Relaxed structures from a DFT study of these cases:
- N on O's site with added H near the interface of amorphous Al2O3 on amorphous InGa3Zn2O8
- N on O's site near the interface of amorphous Al2O3 on amorphous InGa3Zn2O8

They can include metastable forms and reference structures, such as a clean host or a free molecule. Learned potentials proposed many of the starting structures, and made any amorphous part.

A periodic cell (Al52Ga30HIn10NO157Zn20, charge +2, net moment 2 μB), relaxed in r2SCAN:
271
Lattice="11 0 0 0 11 0 0 0 25.3497" pbc="T T T"
O 7.864 9.393 0.198
Ga 8.329 3.956 0.285
O 0.281 9.931 0.286
In 2.506 3.926 0.447
O 5.561 7.243 0.65
Zn 7.566 0.335 0.661
Zn 3.581 0.706 0.7
Ga 5.524 5.265 0.933
Ga 9.586 9.113 0.932
Ga 3.446 7.383 1.003
O 3.676 5.502 1.146
O 8.97 5.515 1.117
O 5.793 3.218 1.188
O 1.528 7.763 1.193
In 0.011 6.222 1.262
O 8.986 2.862 1.617
O 2.99 2.314 1.684
Zn 10.934 2.884 1.742
O 3.295 10.111 1.717
O 0.371 1.004 1.789
Zn 1.439 9.737 1.922
O 9.003 10.581 2.108
O 6.295 0.376 2.151
O 0.812 4.489 2.317
O 9.891 7.826 2.336
Ga 6.062 2.115 2.594
O 6.037 5.557 2.747
Zn 8.321 6.444 2.744
O 3.962 7.846 2.769
O 7.273 8.046 3.022
Ga 10.29 0.38 3.189
Zn 8.709 3.713 3.292
Ga 5.654 7.327 3.32
Ga 3.873 9.891 3.436
In 7.319 10.053 3.446
Ga 2.847 2.033 3.468
O 0.405 9.857 3.635
O 4.675 2.574 3.839
O 0.985 6.751 3.842
O 7.299 2.479 3.924
Zn 4.817 4.606 3.86
Ga 10.739 8.092 3.973
O 2.885 0.362 4.132
Ga 1.303 4.856 4.066
O 10.048 1.923 4.255
O 8.762 5.299 4.281
Zn 2.829 7.162 4.291
O 5.454 9.79 4.364
O 1.775 2.986 4.577
O 3.155 5.244 4.644
O 8.751 10.721 4.872
O 2.995 8.925 5.028
O 5.236 7.249 5.148
Ga 8.373 1.569 5.188
Zn 1.653 10.353 5.17
Ga 5.569 2.496 5.512
O 5.973 4.308 5.57
O 10.109 8.029 5.67
Zn 10.763 2.979 5.833
O 0.589 4.776 5.827
Ga 4.669 8.874 5.938
O 6.719 1.167 6.055
In 7.876 5.063 6.196
Zn 4.868 5.861 6.366
O 8.806 2.937 6.465
In 2.509 3.888 6.488
O 4.126 2.476 6.689
Zn 10.842 6.386 6.659
In 9.229 9.631 6.675
O 0.689 10.295 6.787
O 4.624 10.466 6.957
O 7.2 9.201 7.215
Ga 6.4 10.844 7.323
O 1.014 2.533 7.426
O 9.256 5.78 7.499
O 6.372 6.034 7.621
O 3.7 5.109 7.709
O 1.357 7.111 7.669
O 4.274 8.089 7.749
Zn 1.514 0.658 7.862
O 8.943 0.339 7.982
Ga 0.95 8.824 7.963
Ga 4.51 1.961 8.397
In 8.105 2.277 8.429
O 6.195 1.213 8.629
O 10.164 9.01 8.578
Ga 3.948 9.813 8.632
Zn 3.024 6.741 8.686
In 6.25 7.848 8.732
O 3.248 0.742 8.838
Ga 5.492 4.854 8.918
O 7.164 4.027 9.105
O 2.152 9.533 9.135
Ga 0.377 2.8 9.161
Zn 8.829 5.19 9.263
O 0.337 0.916 9.636
O 4.512 3.318 9.638
O 9.674 3.277 9.555
O 5.559 9.72 9.628
Ga 9.708 10.925 9.683
O 1.573 4.016 9.907
O 4.864 6.329 9.893
O 7.84 7.263 9.946
Ga 9.536 7.95 9.965
Zn 6.412 0.31 10.441
O 10.199 6.306 10.357
Zn 2.294 0.128 10.494
O 8.29 1.001 10.46
Ga 3.105 3.36 10.807
O 2.381 7.034 10.796
O 9.769 9.514 11.026
In 0.888 5.6 11.225
N 2.218 1.806 11.476
O 3.289 9.8 11.504
In 9.056 2.589 11.63
Zn 7.704 6.289 11.68
Ga 4.23 6.477 11.661
H 0.631 3.124 11.789
O 5.417 1.024 11.966
O 3.471 4.719 12.013
O 10.887 3.69 12.054
O 8.188 4.478 12.123
Ga 2.223 8.467 12.101
O 5.947 6.914 12.328
Zn 4.662 10.328 12.625
O 10.195 1.124 12.794
Ga 9.808 9.08 12.835
Ga 1.041 1.212 12.895
O 0.545 8.201 12.943
O 8.406 7.844 12.951
O 3.475 7.52 13.12
Ga 6.116 1.947 13.346
O 0.781 5.574 13.34
Ga 6.661 8.11 13.54
O 1.635 10.643 13.487
O 7.963 2.143 13.598
O 5.943 3.738 13.648
Zn 4.071 4.207 13.73
O 6.223 9.945 13.734
Al 7.801 4.109 13.809
Al 0.158 4.044 13.945
O 1.241 2.637 14.008
Al 0.705 7.016 14.293
O 9.645 10.013 14.412
Ga 9.377 0.952 14.544
O 9.497 4.028 14.591
O 7.458 5.613 14.779
Al 3.71 7.489 14.925
O 5.436 1.366 15.04
O 4.159 5.688 15.065
O 5.749 7.582 15.117
O 3.369 9.306 15.138
Al 1.943 10.388 15.157
O 10.293 7.243 15.285
Al 6.358 10.852 15.287
O 2.049 6.815 15.364
O 3.249 3.4 15.456
Al 5.845 5.753 15.637
Al 8.748 6.461 15.727
O 7.97 0.359 15.834
Al 1.459 2.458 15.792
O 0.806 4.257 15.788
Al 2.504 5.098 15.848
O 10.472 1.872 15.889
Al 9.928 8.963 15.882
O 2.269 0.895 16.006
Al 4.749 2.683 16.136
O 8.26 8.197 16.089
O 0.629 9.594 16.089
Al 9.769 3.527 16.382
O 5.806 4.093 16.473
O 5.723 9.792 16.514
Al 6.588 8.199 16.732
Al 4.056 9.36 16.779
O 8.98 5.155 16.937
O 8.096 2.842 16.959
O 4.054 7.634 17.017
O 6.683 6.353 17.188
Al 7.999 1.166 17.435
Al 7.311 4.386 17.384
O 4.346 1.922 17.64
O 2.599 5.244 17.595
O 1.576 2.549 17.731
O 2.903 10.181 17.697
Al 1.133 9.596 17.822
Al 2.711 1.012 17.911
Al 2.868 6.924 18.115
O 10.361 3.458 18.182
O 10.251 9.097 18.213
O 6.575 0.601 18.301
O 1.448 7.934 18.273
Al 1.231 4.303 18.365
O 9.378 0.774 18.479
Al 10.945 1.782 18.524
O 6.884 8.536 18.452
O 0.932 0.213 18.586
O 0.176 5.722 18.581
Al 9.517 5.059 18.934
Al 7.299 6.828 18.921
Al 10.793 7.428 18.983
O 7.531 4.779 19.097
O 9.038 6.852 19.071
Al 5.184 1.576 19.216
Al 6.419 10.081 19.339
Al 9.487 10.225 19.392
O 3.43 0.953 19.665
O 3.519 6.731 19.735
O 4.808 9.312 19.712
O 1.932 4.215 20.071
O 6.051 6.485 20.148
O 0.507 1.91 20.233
O 6.046 2.875 20.166
O 7.968 9.982 20.258
Al 1.03 0.163 20.48
Al 6.211 4.673 20.544
O 5.737 0.434 20.579
Al 4.838 7.748 20.578
O 2.152 9.745 20.596
O 9.851 4.729 20.659
O 0.205 7.498 20.714
Al 3.838 10.499 20.671
Al 2.982 5.456 20.817
O 10.461 10.375 20.822
Al 1.355 3.007 21.259
O 4.435 4.595 21.367
Al 6.662 1.726 21.549
Al 1.752 8.167 21.55
Al 0.099 5.821 21.551
O 6.366 8.471 21.746
O 1.856 6.246 21.915
O 3.646 8.163 21.873
O 8.345 2.382 21.959
O 7.261 4.892 22.032
Al 7.709 9.66 21.976
Al 8.94 4.234 22.106
O 1.077 0.45 22.269
O 2.752 2.473 22.264
O 0.453 3.972 22.396
O 3.957 10.934 22.477
Al 10.693 10.246 22.642
Al 4.204 3.407 22.673
O 7.052 0.137 22.752
O 9.835 5.984 22.821
O 9.175 9.097 22.782
O 5.684 2.461 22.856
O 0.885 8.87 23.048
Al 2.547 0.85 23.055
Al 6.648 5.783 23.438
O 5.055 6.355 23.386
Al 4.252 7.862 23.478
Al 5.416 10.849 23.509
Al 8.774 1.786 23.588
Al 9.331 7.477 23.573
O 10.059 0.586 23.923
O 9.321 3.621 23.941
O 7.65 7.127 24.029
O 5.518 9.111 23.959
Al 0.1 3.998 24.088
O 4.098 3.508 24.435
O 2.962 8.067 24.635
O 2.151 0.579 24.709
Al 5.741 2.592 24.771
O 6.711 4.629 24.83
Al 1.13 8.436 24.799
O 5.153 0.855 24.915
O 7.56 1.952 24.873
O 0.968 5.215 24.987
O 10.35 7.728 24.999
Al 6.664 8.22 25.044
O 0.582 2.644 25.12
Al 0.463 0.791 25.281

A periodic cell (Al52Ga30HIn10NO157Zn20, charge +1, net moment 1 μB), relaxed in r2SCAN:
271
Lattice="11 0 0 0 11 0 0 0 25.3497" pbc="T T T"
Ga 8.345 3.909 0.23
O 7.861 9.381 0.214
O 0.271 9.912 0.287
In 2.497 3.908 0.444
Zn 7.568 0.33 0.694
Zn 3.576 0.686 0.676
O 5.587 7.217 0.692
Ga 5.529 5.246 0.941
Ga 9.579 9.088 0.928
Ga 3.438 7.359 0.98
O 3.676 5.484 1.137
O 8.949 5.473 1.133
O 5.784 3.195 1.2
In 10.985 6.195 1.24
O 1.514 7.735 1.178
O 8.955 2.83 1.619
O 2.98 2.295 1.68
Zn 10.905 2.866 1.715
O 3.282 10.104 1.715
O 0.353 0.986 1.778
Zn 1.431 9.71 1.907
O 8.994 10.556 2.126
O 6.282 0.35 2.162
O 0.785 4.463 2.32
O 9.881 7.796 2.334
Ga 6.047 2.09 2.602
O 6.024 5.518 2.765
Zn 8.311 6.4 2.753
O 3.942 7.827 2.759
O 7.275 8.002 3.069
Ga 10.291 0.364 3.181
Zn 8.674 3.68 3.285
Ga 5.637 7.296 3.297
Ga 3.858 9.864 3.43
In 7.308 10.017 3.447
Ga 2.832 2.006 3.462
O 0.393 9.827 3.628
O 4.662 2.539 3.851
Zn 4.807 4.571 3.881
O 0.982 6.724 3.859
O 7.278 2.429 3.954
Ga 10.732 8.061 3.968
O 2.872 0.336 4.132
Ga 1.286 4.823 4.065
O 10.032 1.869 4.286
O 8.743 5.249 4.302
Zn 2.83 7.132 4.296
O 5.439 9.764 4.357
O 1.76 2.949 4.582
O 3.138 5.206 4.649
O 8.71 10.675 4.897
O 2.986 8.901 5.035
O 5.2 7.213 5.133
Ga 8.355 1.521 5.219
Zn 1.636 10.321 5.157
Ga 5.56 2.449 5.526
O 5.96 4.266 5.591
O 10.095 7.984 5.668
O 0.57 4.733 5.826
Zn 10.746 2.941 5.852
Ga 4.674 8.85 5.932
O 6.712 1.145 6.128
In 7.871 5.003 6.221
Zn 4.861 5.836 6.374
O 8.801 2.887 6.501
In 2.493 3.859 6.494
O 4.107 2.446 6.696
Zn 10.814 6.335 6.652
In 9.186 9.57 6.667
O 0.645 10.272 6.763
O 4.632 10.429 6.96
O 7.171 9.137 7.206
Ga 6.402 10.797 7.402
O 0.992 2.512 7.466
O 9.257 5.709 7.532
O 6.369 5.992 7.625
O 1.333 7.075 7.64
O 3.681 5.089 7.716
O 4.272 8.042 7.746
Zn 1.497 0.631 7.821
Ga 0.92 8.789 7.915
O 8.862 0.271 7.998
Ga 4.489 1.921 8.403
In 8.075 2.225 8.465
O 10.142 8.97 8.578
Ga 3.931 9.769 8.621
O 6.165 1.177 8.698
Zn 3.002 6.723 8.664
In 6.252 7.802 8.744
O 3.219 0.694 8.804
Ga 5.498 4.822 8.928
O 7.171 3.993 9.12
O 2.131 9.473 9.083
Ga 0.378 2.723 9.229
Zn 8.834 5.138 9.311
O 0.301 0.827 9.629
O 9.66 3.175 9.629
O 4.513 3.298 9.625
O 5.566 9.69 9.579
Ga 9.672 10.829 9.668
O 4.907 6.301 9.914
O 1.577 3.937 9.958
O 7.865 7.22 9.953
Ga 9.57 7.889 9.984
Zn 2.213 0.074 10.439
O 10.251 6.253 10.37
Zn 6.294 0.249 10.541
O 8.25 0.868 10.515
Ga 3.147 3.328 10.838
O 2.397 6.977 10.768
O 9.806 9.456 11.038
In 0.944 5.505 11.245
N 2.306 1.753 11.429
O 3.259 9.776 11.434
In 9.133 2.372 11.67
Zn 7.665 6.362 11.733
Ga 4.247 6.479 11.672
O 5.299 1.037 12.032
O 3.498 4.713 12.024
Ga 2.236 8.418 12.023
H 9.769 4.464 12.115
O 8.247 4.56 12.133
O 10.616 3.88 12.162
O 5.927 6.978 12.356
O 10.353 1.036 12.856
Ga 1.193 1.321 12.902
Ga 9.803 9.111 12.873
Zn 4.199 10.58 12.918
O 8.359 7.932 12.976
O 0.604 8.342 12.998
O 3.459 7.53 13.124
Ga 6.14 1.931 13.355
O 0.815 5.656 13.352
O 8.018 2.119 13.55
Ga 6.594 8.241 13.538
O 5.997 3.736 13.619
O 2.147 10.91 13.564
Zn 4.125 4.237 13.749
Al 7.815 4.149 13.808
O 6.116 10.038 13.758
O 1.256 2.756 13.99
Al 0.149 4.133 13.972
Al 0.76 7.105 14.309
O 9.663 10.027 14.47
Ga 9.435 0.946 14.605
O 9.484 4.073 14.632
O 7.466 5.649 14.781
Al 3.757 7.544 14.944
O 5.451 1.415 15.07
O 4.191 5.735 15.059
O 5.776 7.632 15.144
O 3.492 9.348 15.199
O 10.328 7.281 15.289
Al 2.096 10.461 15.252
Al 6.354 10.88 15.318
O 2.092 6.884 15.389
O 3.272 3.461 15.464
Al 5.869 5.816 15.659
Al 8.775 6.49 15.722
O 7.971 0.411 15.849
Al 1.473 2.552 15.79
O 0.832 4.336 15.791
O 10.505 1.935 15.887
Al 2.532 5.165 15.858
O 2.288 1.01 16.043
Al 9.975 8.986 15.968
O 0.703 9.646 16.038
O 8.302 8.212 16.124
Al 4.761 2.733 16.158
Al 9.745 3.558 16.412
O 5.817 4.143 16.474
O 5.788 9.813 16.57
Al 6.654 8.231 16.787
O 8.988 5.194 16.946
Al 4.141 9.365 16.91
O 8.082 2.874 16.973
O 4.085 7.638 17.059
O 6.705 6.381 17.212
Al 7.318 4.436 17.398
Al 7.967 1.198 17.469
O 2.619 5.287 17.609
O 2.884 10.246 17.613
O 4.354 1.966 17.652
O 1.583 2.618 17.752
Al 1.158 9.639 17.789
Al 2.714 1.076 17.914
O 10.247 9.135 18.096
O 10.354 3.493 18.19
Al 2.883 6.96 18.154
O 1.453 7.977 18.255
O 6.572 0.609 18.358
O 9.415 0.832 18.422
Al 1.257 4.353 18.385
Al 10.963 1.832 18.521
O 6.925 8.539 18.518
O 0.938 0.249 18.567
O 0.182 5.748 18.577
Al 9.527 5.075 18.968
Al 7.313 6.834 18.978
Al 10.811 7.448 18.977
O 7.567 4.793 19.113
O 9.061 6.878 19.108
Al 5.19 1.556 19.207
Al 9.534 10.293 19.328
O 4.703 9.373 19.524
Al 6.429 10.019 19.503
O 3.425 0.969 19.659
O 3.508 6.791 19.773
O 6.026 2.9 20.137
O 1.943 4.267 20.094
O 6.008 6.446 20.119
O 0.526 1.935 20.232
O 8.062 10.202 20.231
Al 1.059 0.188 20.465
Al 6.194 4.694 20.548
O 5.715 0.45 20.633
Al 4.929 7.853 20.558
O 2.159 9.767 20.579
O 9.867 4.713 20.683
O 0.255 7.501 20.691
Al 3.841 10.496 20.66
O 10.525 10.34 20.756
Al 3.01 5.506 20.854
Al 1.365 3.038 21.262
O 4.433 4.596 21.397
O 6.315 8.759 21.367
Al 6.636 1.793 21.49
Al 1.791 8.179 21.533
Al 0.121 5.834 21.567
O 3.673 8.238 21.849
Al 7.701 9.635 21.875
O 8.319 2.364 21.953
O 7.253 4.885 22.033
O 1.878 6.278 21.956
Al 8.934 4.213 22.139
O 1.067 0.448 22.261
O 2.748 2.46 22.261
O 0.487 3.999 22.412
O 3.962 10.939 22.483
Al 10.697 10.211 22.584
Al 4.194 3.392 22.675
O 9.165 9.078 22.706
O 7.17 0.151 22.823
O 5.684 2.454 22.848
O 9.845 6.038 22.787
Al 2.539 0.836 23.049
O 0.889 8.865 23.034
Al 6.638 5.781 23.438
O 5.073 6.423 23.375
Al 8.535 1.425 23.467
Al 9.313 7.494 23.546
Al 4.269 7.933 23.456
Al 5.436 10.839 23.506
O 10.012 0.498 23.878
O 9.301 3.735 23.935
O 7.632 7.144 24.005
Al 0.068 3.973 24.087
O 5.485 9.153 24.058
O 4.089 3.498 24.435
O 2.956 8.054 24.62
O 2.13 0.566 24.702
Al 5.738 2.598 24.774
O 6.683 4.608 24.825
Al 1.123 8.419 24.779
O 5.152 0.868 24.903
O 7.564 1.935 24.87
O 0.958 5.177 24.997
O 10.331 7.723 24.986
Al 6.642 8.222 25.046
O 0.537 2.608 25.107
Al 0.428 0.765 25.252

A periodic cell (Al52Ga30HIn10NO157Zn20, charge +1, net moment 1 μB), relaxed in r2SCAN:
271
Lattice="11 0 0 0 11 0 0 0 25.3497" pbc="T T T"
Ga 8.364 3.932 0.203
O 7.866 9.399 0.228
O 0.277 9.931 0.288
In 2.485 3.923 0.452
Zn 7.585 0.36 0.744
Zn 3.569 0.714 0.701
O 5.585 7.195 0.72
Ga 5.522 5.238 0.961
Ga 3.424 7.355 1.012
Ga 9.58 9.117 0.952
O 8.952 5.49 1.133
O 5.744 3.208 1.195
O 3.665 5.482 1.172
O 1.508 7.756 1.213
In 10.986 6.212 1.276
O 8.965 2.849 1.58
O 2.954 2.314 1.694
Zn 10.911 2.882 1.715
O 3.286 10.121 1.723
O 0.344 1.003 1.767
Zn 1.432 9.753 1.921
O 8.987 10.584 2.139
O 6.272 0.376 2.186
O 0.783 4.477 2.332
O 9.87 7.827 2.351
Ga 6.034 2.122 2.61
Zn 8.303 6.453 2.743
O 6.019 5.529 2.785
O 3.935 7.845 2.773
O 7.247 8.046 3.046
Ga 10.288 0.393 3.191
Zn 8.68 3.748 3.232
Ga 5.627 7.309 3.312
Ga 3.856 9.889 3.443
Ga 2.822 2.039 3.481
In 7.294 10.048 3.488
O 0.394 9.864 3.633
O 7.3 2.506 3.896
O 4.651 2.572 3.859
Zn 4.779 4.606 3.892
O 0.955 6.74 3.856
Ga 10.726 8.099 3.981
O 2.865 0.364 4.133
Ga 1.275 4.84 4.088
O 10.046 1.918 4.261
O 8.745 5.302 4.273
Zn 2.802 7.157 4.299
O 5.424 9.795 4.393
O 1.759 2.982 4.604
O 3.121 5.243 4.661
O 8.722 10.733 4.898
O 2.963 8.925 5.028
O 5.196 7.25 5.147
Ga 8.348 1.591 5.163
Zn 1.633 10.365 5.177
Ga 5.513 2.501 5.548
O 5.945 4.302 5.595
O 10.096 8.057 5.675
O 0.559 4.767 5.848
Zn 10.743 2.959 5.87
O 6.684 1.173 6.026
Ga 4.622 8.867 5.958
In 7.858 5.06 6.188
O 8.775 2.942 6.449
Zn 4.848 5.874 6.383
In 2.466 3.895 6.547
O 4.086 2.472 6.729
Zn 10.83 6.403 6.653
In 9.229 9.657 6.7
O 0.696 10.31 6.802
O 4.579 10.467 6.974
O 7.193 9.238 7.237
Ga 6.354 10.857 7.295
O 0.986 2.518 7.457
O 9.23 5.819 7.473
O 6.363 6.056 7.62
O 1.367 7.12 7.629
O 3.69 5.124 7.722
O 4.26 8.097 7.772
Zn 1.525 0.668 7.88
O 9.009 0.365 8.004
Ga 0.956 8.826 7.962
Ga 4.503 1.971 8.44
In 8.113 2.277 8.423
O 6.197 1.21 8.62
O 10.173 9.001 8.57
Zn 2.999 6.736 8.716
In 6.242 7.866 8.747
Ga 3.929 9.825 8.675
O 3.243 0.747 8.883
Ga 5.51 4.869 8.926
O 7.186 4.044 9.079
Ga 0.414 2.802 9.245
Zn 8.857 5.195 9.236
O 2.136 9.532 9.156
O 9.687 3.29 9.481
O 0.379 0.92 9.72
O 4.556 3.341 9.655
O 5.54 9.725 9.665
Ga 9.729 10.957 9.717
O 1.678 4.033 9.788
O 4.889 6.346 9.907
O 7.84 7.308 9.957
Ga 9.547 7.96 9.962
O 10.203 6.308 10.326
Zn 6.435 0.315 10.443
Zn 2.224 0.168 10.542
O 8.305 1.034 10.47
Ga 3.113 3.387 10.809
O 2.344 6.987 10.769
O 9.792 9.53 11.022
In 0.866 5.483 11.181
O 3.244 9.816 11.538
N 2.534 1.806 11.642
In 9.123 2.652 11.595
Zn 7.736 6.31 11.674
Ga 4.275 6.465 11.679
O 10.954 3.634 11.893
O 5.451 0.986 11.992
O 3.499 4.749 12.017
Ga 2.221 8.411 12.041
O 8.176 4.5 12.135
H 3.348 1.458 12.152
O 5.984 6.936 12.338
Zn 4.683 10.261 12.62
O 10.217 1.224 12.822
Ga 1.073 1.461 12.849
Ga 9.849 9.114 12.833
O 8.454 7.857 12.957
O 0.58 8.25 12.971
O 3.493 7.52 13.097
Ga 6.137 1.959 13.347
O 0.721 5.594 13.323
O 1.54 10.831 13.48
O 7.971 2.183 13.627
Al 0.024 4.029 13.618
Ga 6.71 8.115 13.558
O 5.927 3.746 13.658
Zn 4.043 4.218 13.744
O 6.251 9.943 13.739
Al 7.801 4.112 13.819
O 1.193 2.818 14.089
Al 0.697 7.02 14.282
O 9.627 10.048 14.397
Ga 9.409 0.999 14.544
O 9.538 4.079 14.587
O 7.465 5.617 14.792
Al 3.704 7.507 14.91
O 5.448 1.376 15.039
O 4.169 5.712 15.075
O 5.766 7.597 15.119
O 3.337 9.347 15.088
Al 1.905 10.459 15.097
O 2.046 6.806 15.343
O 10.302 7.277 15.293
Al 6.388 10.871 15.281
O 3.249 3.435 15.479
Al 5.851 5.771 15.646
Al 8.762 6.478 15.717
O 7.992 0.379 15.846
Al 1.406 2.491 15.838
O 10.491 1.902 15.913
Al 2.52 5.119 15.897
Al 9.916 8.998 15.858
O 2.259 0.934 16.003
Al 4.76 2.705 16.121
O 8.256 8.214 16.079
O 0.616 9.636 16.07
O 0.83 4.273 16.191
Al 9.851 3.591 16.389
O 5.822 4.109 16.483
O 5.73 9.819 16.505
Al 6.585 8.219 16.741
Al 4.048 9.42 16.722
O 8.131 2.873 16.939
O 9.013 5.197 16.946
O 4.055 7.695 16.971
O 6.696 6.37 17.199
Al 8.016 1.202 17.437
Al 7.346 4.407 17.37
O 4.35 1.923 17.611
O 2.673 5.317 17.641
O 2.891 10.198 17.675
O 1.576 2.5 17.802
Al 1.133 9.618 17.79
Al 2.716 1.021 17.9
Al 2.92 7.001 18.125
O 10.338 3.461 18.244
Al 1.21 4.326 18.211
O 10.233 9.09 18.189
O 6.59 0.624 18.321
O 1.44 7.947 18.256
O 9.396 0.798 18.478
O 6.915 8.55 18.461
O 0.914 0.19 18.625
Al 10.96 1.796 18.564
O 0.169 5.72 18.674
Al 7.303 6.841 18.938
Al 10.783 7.431 18.908
Al 9.506 5.02 19.008
O 7.57 4.764 19.096
Al 5.181 1.575 19.172
O 9.052 6.85 19.159
Al 6.44 10.077 19.373
Al 9.507 10.251 19.375
O 3.45 0.967 19.649
O 3.554 6.833 19.741
O 4.794 9.359 19.666
O 1.933 4.218 20.002
O 5.994 2.916 20.123
O 6.021 6.443 20.094
O 0.493 1.892 20.291
O 8.005 10.089 20.255
Al 1.04 0.152 20.499
Al 6.178 4.703 20.52
O 5.735 0.466 20.607
Al 4.968 7.835 20.649
O 2.2 9.772 20.617
O 9.795 4.64 20.747
Al 2.996 5.474 20.671
O 0.239 7.502 20.711
Al 3.887 10.534 20.671
O 10.511 10.277 20.802
Al 1.396 3.034 21.217
O 4.383 4.618 21.363
Al 6.574 1.806 21.481
Al 0.043 5.717 21.595
Al 1.854 8.264 21.598
O 6.306 8.553 21.645
O 1.783 6.337 21.709
O 3.659 8.166 21.92
Al 7.654 9.554 21.916
O 8.266 2.296 21.964
O 7.205 4.866 22.036
Al 8.812 4.083 22.135
O 2.758 2.437 22.233
O 1.068 0.401 22.296
O 0.604 4.064 22.402
O 3.98 10.927 22.496
Al 10.678 10.196 22.633
Al 4.168 3.422 22.668
O 9.156 9.068 22.74
O 5.662 2.486 22.84
O 9.885 6.095 22.826
O 7.13 0.087 22.857
Al 2.547 0.832 23.056
O 0.889 8.844 23.057
O 5.041 6.356 23.439
Al 8.462 1.314 23.47
Al 6.631 5.784 23.459
Al 4.295 7.896 23.518
Al 9.302 7.503 23.604
Al 5.418 10.8 23.567
O 9.987 0.482 23.883
O 9.309 3.769 23.889
Al 0.074 4.008 24.065
O 7.626 7.13 24.063
O 5.439 9.143 24.177
O 4.062 3.516 24.426
O 2.937 8.009 24.637
O 2.135 0.589 24.712
Al 5.723 2.616 24.77
O 6.69 4.588 24.826
Al 1.118 8.417 24.819
O 5.128 0.893 24.907
O 7.55 1.925 24.861
O 0.953 5.204 25.001
O 10.329 7.743 25.027
O 0.524 2.629 25.079
Al 6.648 8.221 25.109
Al 0.429 0.786 25.252
